Relaxed structures from a DFT study of W on Pt's site at the 1/2⟨110⟩ 60° dislocation in Pt (Fm-3m)

They can include metastable forms and reference structures, such as a clean host or a free molecule. Learned potentials proposed many of the starting structures, and made any amorphous part.

The defect in the dipole's cell (Pt629W), relaxed in PBEsol with the first 417 atoms held:
630
Lattice="42.2779 0 -0.6929 1.1936 27.1104 0.6847 0 0 8.3149" pbc="T T T"
Pt 19.886 1.14 -0.294
Pt 40.86 10.074 -0.264
Pt 42.398 12.442 -0.335
Pt 14.929 1.365 -0.198
Pt 28.166 5.28 -0.194
Pt 23.306 5.441 -0.23
Pt 25.012 7.633 -0.173
Pt 39.349 7.726 -0.17
Pt 36.134 9.88 -0.16
Pt 41.211 3.319 -0.053
Pt 37.839 5.403 -0.083
Pt 29.799 7.508 -0.136
Pt 34.577 7.553 -0.115
Pt 31.403 9.778 -0.118
Pt 26.667 9.852 -0.117
Pt 23.578 12.271 -0.046
Pt 20.491 14.74 0.061
Pt 22.11 16.962 0.119
Pt 6.497 8.136 0.16
Pt 19.104 19.406 0.208
Pt 20.867 21.591 0.25
Pt 3.283 10.302 0.276
Pt 22.611 23.738 0.27
Pt 1.832 7.935 0.397
Pt 19.376 26.111 0.375
Pt 3.902 3.552 0.641
Pt 0.425 5.613 0.55
Pt 2.385 1.282 0.67
Pt 5.384 5.79 0.67
Pt 7.409 1.505 0.841
Pt 22.359 1.022 1.047
Pt 17.409 1.259 1.143
Pt 24.053 3.176 1.091
Pt 12.444 1.446 1.191
Pt 19.124 3.394 1.151
Pt 9.064 3.68 1.159
Pt 30.59 5.237 1.244
Pt 25.738 5.352 1.16
Pt 20.866 5.542 1.173
Pt 15.929 5.752 1.247
Pt 27.405 7.556 1.227
Pt 22.625 7.728 1.214
Pt 41.734 7.829 1.162
Pt 38.498 9.97 1.181
Pt 14.135 3.605 1.255
Pt 35.419 5.313 1.308
Pt 40.266 5.507 1.277
Pt 10.762 5.854 1.346
Pt 32.19 7.507 1.269
Pt 36.963 7.631 1.253
Pt 17.899 7.949 1.26
Pt 13.284 8.148 1.343
Pt 29.034 9.793 1.27
Pt 33.769 9.811 1.255
Pt 24.306 9.941 1.27
Pt 19.616 10.17 1.302
Pt 25.925 12.167 1.324
Pt 42.171 1.156 1.377
Pt 8.763 8.133 1.436
Pt 14.958 10.408 1.369
Pt 21.236 12.392 1.36
Pt 16.558 12.638 1.411
Pt 22.828 14.614 1.423
Pt 2.049 26.11 1.411
Pt 7.009 26.345 1.436
Pt 10.299 10.499 1.458
Pt 11.866 12.784 1.473
Pt 18.149 14.861 1.467
Pt 13.451 15.044 1.499
Pt 8.742 15.061 1.545
Pt 19.773 17.083 1.526
Pt 15.062 17.283 1.539
Pt 10.327 17.362 1.539
Pt 7.154 19.589 1.536
Pt 3.893 21.74 1.505
Pt 8.726 21.892 1.52
Pt 5.439 24.047 1.453
Pt 5.625 10.413 1.583
Pt 7.17 12.741 1.56
Pt 4.032 14.919 1.631
Pt 5.595 17.263 1.58
Pt 21.477 19.298 1.577
Pt 2.381 19.417 1.591
Pt 16.719 19.502 1.596
Pt 11.931 19.631 1.558
Pt 13.566 21.857 1.617
Pt 10.327 24.161 1.561
Pt 4.186 8.041 1.68
Pt 0.937 10.184 1.742
Pt 2.468 12.557 1.679
Pt 18.426 21.693 1.653
Pt 20.14 23.853 1.695
Pt 15.229 24.049 1.711
Pt 21.849 25.993 1.715
Pt 11.971 26.372 1.709
Pt 16.908 26.219 1.792
Pt 2.878 5.714 1.933
Pt 1.406 3.435 2.005
Pt 4.893 1.414 2.082
Pt 6.46 3.672 2.175
Pt 42.398 12.442 2.437
Pt 19.886 1.14 2.478
Pt 9.943 1.492 2.474
Pt 21.594 3.28 2.498
Pt 23.306 5.441 2.541
Pt 40.859 10.074 2.507
Pt 14.929 1.365 2.573
Pt 16.637 3.508 2.587
Pt 28.166 5.28 2.577
Pt 18.411 5.65 2.59
Pt 8.079 5.824 2.644
Pt 29.799 7.508 2.636
Pt 25.012 7.633 2.599
Pt 39.349 7.726 2.602
Pt 20.252 7.835 2.617
Pt 36.134 9.88 2.612
Pt 41.211 3.319 2.719
Pt 11.615 3.668 2.662
Pt 37.839 5.403 2.688
Pt 13.394 5.828 2.683
Pt 34.577 7.553 2.657
Pt 15.576 8.061 2.684
Pt 31.403 9.778 2.654
Pt 26.667 9.852 2.654
Pt 21.955 10.049 2.667
Pt 17.285 10.295 2.717
Pt 23.578 12.271 2.726
Pt 11.017 8.177 2.773
Pt 12.629 10.482 2.798
Pt 18.898 12.518 2.77
Pt 14.214 12.732 2.826
Pt 20.491 14.74 2.833
Pt 2.986 23.939 2.84
Pt 4.534 26.236 2.789
Pt 6.497 8.136 2.932
Pt 7.97 10.47 2.898
Pt 9.519 12.784 2.899
Pt 15.803 14.967 2.87
Pt 11.096 15.078 2.904
Pt 22.11 16.962 2.891
Pt 17.423 17.193 2.923
Pt 7.96 17.331 2.938
Pt 12.695 17.344 2.923
Pt 4.767 19.512 2.939
Pt 9.541 19.634 2.925
Pt 6.312 21.83 2.886
Pt 11.142 21.902 2.95
Pt 7.883 24.131 2.87
Pt 9.486 26.403 2.935
Pt 3.283 10.302 3.048
Pt 4.817 12.664 3.001
Pt 6.387 15.004 2.968
Pt 3.231 17.173 3.01
Pt 19.104 19.406 2.98
Pt 14.325 19.58 2.967
Pt 20.867 21.591 3.021
Pt 15.994 21.783 3.035
Pt 22.611 23.738 3.042
Pt 12.779 24.121 3.044
Pt 1.679 14.814 3.077
Pt 17.681 23.958 3.103
Pt 19.376 26.111 3.147
Pt 1.832 7.935 3.169
Pt 14.443 26.308 3.173
Pt 0.425 5.613 3.322
Pt 2.385 1.282 3.441
Pt 3.902 3.552 3.412
Pt 5.385 5.79 3.442
Pt 7.409 1.505 3.613
Pt 22.359 1.022 3.818
Pt 17.409 1.259 3.915
Pt 24.053 3.176 3.863
Pt 19.124 3.394 3.923
Pt 9.064 3.68 3.931
Pt 25.738 5.352 3.931
Pt 20.866 5.543 3.944
Pt 41.734 7.829 3.933
Pt 12.444 1.446 3.963
Pt 14.135 3.605 4.027
Pt 30.59 5.237 4.016
Pt 40.266 5.507 4.048
Pt 15.929 5.752 4.018
Pt 32.19 7.507 4.04
Pt 27.405 7.556 3.998
Pt 36.963 7.631 4.025
Pt 22.625 7.728 3.986
Pt 17.9 7.949 4.032
Pt 29.034 9.793 4.042
Pt 33.769 9.811 4.026
Pt 24.306 9.941 4.042
Pt 38.498 9.97 3.953
Pt 42.171 1.156 4.149
Pt 35.419 5.313 4.079
Pt 10.763 5.854 4.118
Pt 13.284 8.148 4.114
Pt 19.616 10.17 4.074
Pt 14.958 10.408 4.14
Pt 25.925 12.167 4.095
Pt 21.236 12.392 4.132
Pt 8.763 8.133 4.208
Pt 10.299 10.499 4.23
Pt 16.558 12.638 4.183
Pt 11.866 12.784 4.245
Pt 22.828 14.614 4.195
Pt 18.149 14.861 4.239
Pt 5.439 24.047 4.225
Pt 2.049 26.11 4.182
Pt 7.009 26.345 4.208
Pt 7.17 12.741 4.331
Pt 13.451 15.044 4.271
Pt 8.742 15.061 4.316
Pt 19.773 17.083 4.298
Pt 15.062 17.283 4.311
Pt 10.327 17.362 4.311
Pt 21.477 19.298 4.349
Pt 7.153 19.589 4.308
Pt 11.931 19.631 4.33
Pt 3.893 21.74 4.277
Pt 8.726 21.892 4.292
Pt 10.327 24.161 4.332
Pt 5.625 10.413 4.355
Pt 2.468 12.557 4.45
Pt 4.032 14.919 4.403
Pt 5.595 17.263 4.352
Pt 2.381 19.417 4.362
Pt 16.719 19.502 4.367
Pt 18.426 21.693 4.425
Pt 13.566 21.857 4.389
Pt 4.186 8.041 4.452
Pt 0.937 10.184 4.514
Pt 20.14 23.853 4.467
Pt 15.229 24.049 4.482
Pt 21.849 25.992 4.487
Pt 11.971 26.372 4.48
Pt 16.908 26.219 4.564
Pt 2.878 5.714 4.705
Pt 1.406 3.435 4.777
Pt 4.894 1.414 4.854
Pt 6.46 3.672 4.947
Pt 19.886 1.14 5.25
Pt 9.943 1.492 5.246
Pt 42.398 12.442 5.208
Pt 14.929 1.365 5.345
Pt 21.594 3.28 5.27
Pt 28.166 5.28 5.349
Pt 23.306 5.441 5.313
Pt 40.859 10.074 5.279
Pt 16.638 3.508 5.359
Pt 11.615 3.668 5.433
Pt 18.412 5.65 5.362
Pt 8.079 5.824 5.416
Pt 29.799 7.508 5.408
Pt 25.012 7.633 5.37
Pt 34.577 7.553 5.428
Pt 39.349 7.726 5.373
Pt 20.252 7.835 5.389
Pt 31.403 9.778 5.425
Pt 26.667 9.852 5.426
Pt 36.134 9.88 5.384
Pt 21.955 10.049 5.439
Pt 41.211 3.319 5.491
Pt 37.839 5.403 5.46
Pt 13.394 5.828 5.455
Pt 15.576 8.061 5.456
Pt 11.017 8.177 5.545
Pt 17.285 10.295 5.489
Pt 23.578 12.271 5.498
Pt 18.898 12.518 5.542
Pt 12.629 10.482 5.569
Pt 14.214 12.732 5.597
Pt 20.491 14.74 5.604
Pt 15.803 14.967 5.641
Pt 2.986 23.939 5.612
Pt 7.883 24.131 5.642
Pt 4.534 26.236 5.56
Pt 6.497 8.136 5.703
Pt 7.97 10.47 5.67
Pt 9.519 12.784 5.67
Pt 6.387 15.004 5.739
Pt 11.096 15.078 5.675
Pt 22.11 16.962 5.663
Pt 17.423 17.193 5.695
Pt 7.96 17.331 5.71
Pt 12.695 17.344 5.695
Pt 4.767 19.512 5.711
Pt 9.541 19.634 5.697
Pt 14.325 19.58 5.739
Pt 6.312 21.83 5.658
Pt 11.142 21.902 5.722
Pt 9.486 26.403 5.706
Pt 3.283 10.302 5.819
Pt 4.817 12.664 5.772
Pt 1.679 14.814 5.848
Pt 3.231 17.173 5.782
Pt 19.104 19.406 5.751
Pt 20.867 21.591 5.793
Pt 15.994 21.783 5.807
Pt 22.61 23.738 5.813
Pt 12.779 24.121 5.815
Pt 1.832 7.935 5.94
Pt 17.68 23.958 5.875
Pt 19.376 26.111 5.919
Pt 14.443 26.308 5.944
Pt 0.425 5.613 6.093
Pt 2.385 1.282 6.213
Pt 3.902 3.552 6.184
Pt 5.385 5.79 6.213
Pt 7.409 1.505 6.384
Pt 22.359 1.022 6.59
Pt 24.053 3.176 6.634
Pt 17.409 1.259 6.687
Pt 12.444 1.446 6.735
Pt 19.124 3.394 6.695
Pt 9.064 3.68 6.702
Pt 25.738 5.352 6.703
Pt 20.866 5.543 6.716
Pt 41.734 7.829 6.705
Pt 38.498 9.97 6.725
Pt 14.135 3.605 6.798
Pt 30.59 5.237 6.788
Pt 40.266 5.507 6.82
Pt 15.929 5.752 6.79
Pt 32.19 7.507 6.812
Pt 27.405 7.556 6.77
Pt 36.963 7.631 6.797
Pt 22.625 7.728 6.758
Pt 17.9 7.949 6.803
Pt 29.034 9.793 6.814
Pt 33.769 9.811 6.798
Pt 24.306 9.941 6.814
Pt 19.616 10.17 6.846
Pt 42.171 1.156 6.921
Pt 35.419 5.313 6.851
Pt 10.762 5.854 6.889
Pt 13.284 8.148 6.886
Pt 14.958 10.408 6.912
Pt 25.925 12.167 6.867
Pt 21.236 12.392 6.904
Pt 8.763 8.133 6.98
Pt 10.299 10.499 7.002
Pt 16.558 12.638 6.954
Pt 11.866 12.784 7.017
Pt 22.828 14.614 6.966
Pt 18.149 14.861 7.011
Pt 13.451 15.044 7.042
Pt 3.893 21.74 7.048
Pt 5.439 24.047 6.996
Pt 2.049 26.11 6.954
Pt 7.009 26.345 6.979
Pt 5.625 10.413 7.126
Pt 7.17 12.741 7.103
Pt 8.742 15.061 7.088
Pt 19.773 17.083 7.07
Pt 5.595 17.263 7.123
Pt 15.062 17.283 7.083
Pt 10.327 17.362 7.083
Pt 21.477 19.298 7.12
Pt 2.381 19.417 7.134
Pt 16.719 19.502 7.139
Pt 7.153 19.589 7.08
Pt 11.931 19.631 7.101
Pt 8.726 21.892 7.063
Pt 10.327 24.161 7.104
Pt 4.186 8.041 7.224
Pt 2.468 12.557 7.222
Pt 4.032 14.919 7.174
Pt 18.426 21.693 7.196
Pt 13.566 21.857 7.16
Pt 20.14 23.853 7.239
Pt 0.937 10.184 7.286
Pt 15.229 24.049 7.254
Pt 21.849 25.992 7.259
Pt 16.908 26.219 7.336
Pt 11.971 26.372 7.252
Pt 1.406 3.435 7.549
Pt 2.878 5.714 7.477
Pt 4.893 1.414 7.625
Pt 6.46 3.672 7.718
Pt 9.943 1.492 8.018
Pt 21.594 3.28 8.042
Pt 16.637 3.508 8.131
Pt 18.411 5.65 8.134
Pt 11.615 3.668 8.205
Pt 8.079 5.824 8.187
Pt 13.393 5.828 8.227
Pt 20.252 7.835 8.16
Pt 15.576 8.061 8.227
Pt 21.955 10.049 8.211
Pt 11.017 8.177 8.317
Pt 17.285 10.295 8.261
Pt 12.629 10.482 8.341
Pt 18.898 12.518 8.314
Pt 4.533 26.236 8.332
Pt 7.97 10.47 8.442
Pt 14.214 12.732 8.369
Pt 9.519 12.784 8.442
Pt 15.803 14.967 8.413
Pt 11.096 15.078 8.447
Pt 6.312 21.83 8.429
Pt 2.986 23.939 8.384
Pt 7.883 24.131 8.414
Pt 4.817 12.664 8.544
Pt 6.387 15.004 8.511
Pt 17.423 17.193 8.467
Pt 7.96 17.331 8.482
Pt 12.695 17.344 8.467
Pt 4.767 19.512 8.483
Pt 9.541 19.634 8.468
Pt 14.325 19.58 8.511
Pt 11.142 21.902 8.493
Pt 9.485 26.403 8.478
Pt 1.679 14.814 8.62
Pt 3.231 17.173 8.554
Pt 15.994 21.783 8.578
Pt 17.68 23.958 8.647
Pt 12.779 24.121 8.587
Pt 14.443 26.308 8.716
Pt 24.827 0.908 -0.361
Pt 29.751 0.776 -0.321
Pt 26.499 3.083 -0.289
Pt 31.396 2.995 -0.182
Pt 37.696 12.224 -0.207
Pt 39.26 14.582 -0.248
Pt 34.724 0.806 -0.078
Pt 33.006 5.253 -0.107
Pt 28.278 12.09 -0.076
Pt 32.988 12.085 -0.121
Pt 34.56 14.413 -0.128
Pt 36.101 16.74 -0.139
Pt 39.684 1.018 0.012
Pt 36.299 3.096 -0.042
Pt 29.863 14.347 -0.044
Pt 25.169 14.496 0.013
Pt 31.439 16.642 -0.017
Pt 32.965 19.065 0.023
Pt 26.77 16.727 0.064
Pt 28.44 18.987 0.109
Pt 31.072 21.266 0.107
Pt 23.829 19.185 0.169
Pt 25.812 21.382 0.188
Pt 32.678 23.449 0.198
Pt 27.61 23.518 0.196
Pt 29.296 25.679 0.25
Pt 36.113 21.353 0.343
Pt 24.328 25.872 0.284
Pt 34.289 25.684 0.425
Pt 37.744 23.563 0.668
Pt 39.325 25.835 0.728
Pt 41.285 21.528 0.847
Pt 42.786 23.818 0.778
Pt 27.287 0.819 1.026
Pt 39.904 19.206 1.033
Pt 28.941 3.027 1.13
Pt 40.049 12.327 1.119
Pt 41.608 14.7 1.067
Pt 32.222 0.774 1.164
Pt 35.341 12.137 1.227
Pt 36.91 14.472 1.204
Pt 38.451 16.824 1.167
Pt 33.849 3.016 1.289
Pt 30.635 12.061 1.292
Pt 32.214 14.361 1.303
Pt 33.763 16.677 1.316
Pt 35.256 19.007 1.33
Pt 37.205 0.9 1.384
Pt 38.751 3.199 1.351
Pt 27.515 14.402 1.373
Pt 29.101 16.649 1.41
Pt 24.442 16.839 1.481
Pt 30.705 18.949 1.462
Pt 26.152 19.076 1.527
Pt 28.353 21.304 1.542
Pt 33.592 21.307 1.501
Pt 23.316 21.483 1.605
Pt 30.139 23.457 1.564
Pt 25.098 23.622 1.615
Pt 26.811 25.757 1.641
Pt 0.87 17.07 1.688
Pt 31.776 25.67 1.681
Pt 35.204 23.53 1.786
Pt 36.826 25.732 2.018
Pt 41.833 25.974 2.123
Pt 38.806 21.427 2.166
Pt 40.304 23.689 2.16
Pt 42.277 19.316 2.336
Pt 24.826 0.909 2.411
Pt 29.738 0.803 2.451
Pt 26.5 3.084 2.484
Pt 39.26 14.58 2.525
Pt 40.796 16.957 2.462
Pt 31.398 2.999 2.591
Pt 37.696 12.218 2.567
Pt 34.561 14.392 2.647
Pt 36.103 16.724 2.638
Pt 37.568 19.085 2.558
Pt 34.726 0.808 2.693
Pt 36.3 3.095 2.728
Pt 33.007 5.253 2.665
Pt 28.279 12.092 2.696
Pt 32.987 12.081 2.652
Pt 29.865 14.351 2.727
Pt 39.688 1.023 2.782
Pt 25.17 14.497 2.785
Pt 31.435 16.637 2.755
Pt 26.77 16.727 2.835
Pt 32.973 19.008 2.808
Pt 28.439 18.985 2.881
Pt 23.828 19.185 2.941
Pt 30.998 21.275 2.902
Pt 1.464 21.638 2.911
Pt 25.793 21.382 2.961
Pt 27.612 23.516 2.969
Pt 32.669 23.481 2.998
Pt 29.3 25.679 3.024
Pt 36.219 21.381 3.134
Pt 24.328 25.872 3.056
Pt 34.291 25.696 3.193
Pt 37.807 23.581 3.442
Pt 39.349 25.846 3.5
Pt 41.308 21.529 3.618
Pt 42.797 23.821 3.551
Pt 27.288 0.821 3.8
Pt 41.608 14.701 3.838
Pt 39.904 19.211 3.807
Pt 32.231 0.778 3.934
Pt 28.943 3.026 3.909
Pt 40.048 12.328 3.891
Pt 38.45 16.833 3.94
Pt 35.341 12.135 4.004
Pt 36.911 14.474 3.975
Pt 33.853 3.019 4.062
Pt 38.755 3.202 4.123
Pt 30.635 12.062 4.064
Pt 27.515 14.403 4.144
Pt 32.215 14.362 4.077
Pt 33.765 16.685 4.091
Pt 35.261 19.032 4.082
Pt 37.217 0.908 4.157
Pt 29.102 16.65 4.184
Pt 30.706 18.954 4.228
Pt 24.441 16.839 4.253
Pt 26.151 19.077 4.298
Pt 28.385 21.308 4.313
Pt 33.697 21.343 4.354
Pt 23.324 21.485 4.382
Pt 30.164 23.453 4.353
Pt 25.104 23.623 4.389
Pt 31.783 25.678 4.447
Pt 26.814 25.759 4.411
Pt 0.871 17.071 4.46
Pt 35.261 23.571 4.526
Pt 36.855 25.749 4.791
Pt 38.813 21.428 4.945
Pt 40.308 23.689 4.935
Pt 41.836 25.975 4.897
Pt 42.275 19.319 5.11
Pt 29.755 0.777 5.225
Pt 24.827 0.909 5.182
Pt 40.797 16.959 5.232
Pt 26.5 3.084 5.256
Pt 37.696 12.224 5.34
Pt 39.26 14.584 5.296
Pt 37.554 19.109 5.336
Pt 31.399 2.995 5.362
Pt 33.006 5.253 5.437
Pt 32.988 12.085 5.424
Pt 34.561 14.413 5.416
Pt 36.102 16.75 5.409
Pt 34.738 0.816 5.467
Pt 36.303 3.099 5.5
Pt 28.278 12.091 5.468
Pt 29.864 14.349 5.498
Pt 31.438 16.645 5.525
Pt 39.689 1.021 5.555
Pt 25.17 14.497 5.557
Pt 26.769 16.727 5.607
Pt 28.438 18.987 5.647
Pt 32.973 19.06 5.584
Pt 23.83 19.185 5.713
Pt 31.174 21.273 5.689
Pt 25.83 21.385 5.731
Pt 1.466 21.638 5.687
Pt 27.623 23.52 5.737
Pt 32.731 23.464 5.787
Pt 29.303 25.68 5.792
Pt 24.329 25.871 5.827
Pt 36.124 21.395 5.906
Pt 34.311 25.708 5.965
Pt 37.766 23.57 6.219
Pt 42.789 23.818 6.325
Pt 39.334 25.84 6.276
Pt 41.286 21.529 6.395
Pt 27.29 0.821 6.57
Pt 41.608 14.701 6.61
Pt 39.899 19.212 6.577
Pt 32.234 0.773 6.709
Pt 28.946 3.021 6.676
Pt 40.049 12.328 6.662
Pt 36.908 14.486 6.746
Pt 38.452 16.834 6.706
Pt 33.852 3.018 6.833
Pt 30.635 12.062 6.835
Pt 35.34 12.144 6.773
Pt 32.213 14.367 6.847
Pt 37.219 0.913 6.929
Pt 38.756 3.203 6.895
Pt 27.515 14.402 6.916
Pt 33.764 16.701 6.86
Pt 35.246 19.085 6.879
Pt 29.102 16.647 6.955
Pt 24.442 16.839 7.025
Pt 30.691 18.943 6.996
Pt 26.152 19.075 7.07
Pt 28.393 21.304 7.082
W 33.616 21.31 7.089
Pt 23.328 21.485 7.149
Pt 30.134 23.454 7.109
Pt 0.871 17.071 7.231
Pt 25.104 23.622 7.158
Pt 31.787 25.657 7.22
Pt 26.813 25.759 7.182
Pt 35.159 23.498 7.311
Pt 36.827 25.739 7.565
Pt 38.765 21.423 7.712
Pt 40.282 23.683 7.706
Pt 41.827 25.971 7.668
Pt 42.274 19.318 7.88
Pt 40.796 16.957 8.004
Pt 37.563 19.075 8.106
Pt 1.459 21.638 8.457
